When Bi3 Ga1 S3 Se3 [Pm] is calculated with rev-vdW-DF2, the formation energy is -0.43 eV/atom.
When TaNb2Mo9 [Immm] is calculated with optB88-vdW (remark: doubtful: it includes the strain energy of another functional's geometry), the formation energy is -0.10 eV/atom.
When Au1 Bi1 Se3 Sr1 [P2_1/m] is calculated with PET-MAD-S 1.6+D3(BJ) (machine-learned potential), the formation energy is -0.95 eV/atom.
When Ni3 Ru5 [C2/m] is calculated with PBEsol, the formation energy is 0.16 eV/atom.
We ran PET-MAD-S 1.6 (machine-learned potential) on Pd2 Se6 Te1 [P-31m] and found that its formation energy is -0.16 eV/atom.
When LiNbSO [C2/m] is calculated with HSE06 (remark: doubtful: it includes the strain energy of another functional's geometry), the formation energy is -1.83 eV/atom.
When Cu2 Se4 Sn1 Tl2 [Fmm2] is calculated with PBEsol, the formation energy is -0.27 eV/atom.
When As1 Cd1 Pb1 Sb1 [Cc] is calculated with SG4, the formation energy is 0.15 eV/atom.
When Ir10 Nb1 Zr1 [C2/m] is calculated with PBEsol, the formation energy is -0.40 eV/atom.
When Cs1 Te5 Ti1 U1 [Pmma] is calculated with LDA (remark: doubtful: it includes the strain energy of another functional's geometry), the formation energy is -0.76 eV/atom.
We ran HSE06 on Ag2 Be1 Se4 Si1 [I-4] and found that its formation energy is -0.51 eV/atom.
When Al1 Pd5 Zn2 [I4/mmm] is calculated with PBEsol, the formation energy is -0.61 eV/atom.
We ran PBEsol on Al1 Co2 Mo1 [Fm-3m] and found that its formation energy is -0.19 eV/atom.
We ran r²SCAN+SOC on Os1 Sb1 Ta1 [F-43m] (remark: doubtful: it includes the strain energy of another functional's geometry) and found that its formation energy is -0.34 eV/atom.
When Ba1 Bi4 Ca1 Mg2 [Imma] is calculated with SevenNet-0 (machine-learned potential), the formation energy is -0.60 eV/atom.
When Al3 Pt1 Sn2 Sr3 [P-62m] is calculated with MACE-MPA-0 (machine-learned potential), the formation energy is -0.55 eV/atom.
When Pd3 V1 [P6_3/mmc] is calculated with r²SCAN, the formation energy is -0.28 eV/atom.
When Fe1 Pt1 Sb2 Zr2 [I-42d] is calculated with HSE06, the formation energy is -0.77 eV/atom.
We ran MS2 on Cs1 I3 Zn1 [C2/m] (remark: doubtful: it includes the strain energy of another functional's geometry) and found that its formation energy is -1.15 eV/atom.
When scandium niobate [C2/c] is calculated with MACE-MPA-0 (machine-learned potential), the formation energy is -3.14 eV/atom.
When Au1 Bi1 Sr1 [P-6m2] is calculated with PBEsol, the formation energy is -0.69 eV/atom.
When Ga4BAs3Sb2 [R3m] is calculated with vdW-DF3-opt2 (remark: doubtful: it includes the strain energy of another functional's geometry), the formation energy is -0.09 eV/atom.
We ran HSE06 on Ag3 Cu1 Hf2 P4 [Cm] (remark: doubtful: it includes the strain energy of another functional's geometry) and found that its formation energy is -0.51 eV/atom.
We ran r²SCAN on Ge1 Nb3 Si2 Ti3 [P-62m] and found that its formation energy is -0.69 eV/atom.